crystal, space group, system, theory, remark, result, lab value
LiY₂AuO₂Te₂, P-4m2, +0.8% uniaxial strain parallel to [100], HISS, without LO-TO splitting, highest Γ-point phonon frequency 486 cm-1, -
AgInSe₂, R-3m, -, DFT (LDA), -, ΔH_f -0.34 eV atom⁻¹, AgInSe2 (I-42d): formation enthalpy = -241.8 kJ/mol
Cs₂NaGaF₆, Fm-3m, -, GW (G0W0@PBE), -, calculated E_g (direct) 9.635 eV, -
rock-salt TaC, Fm-3m, +2.25% shear strain between [001] and [110], DFT-PBEsol, -, bulk resistivity at room temperature 15.0 μΩ cm, "unstrained TaC (cubic (A1), Fm-3m): resistivity = 25 μΩ cm"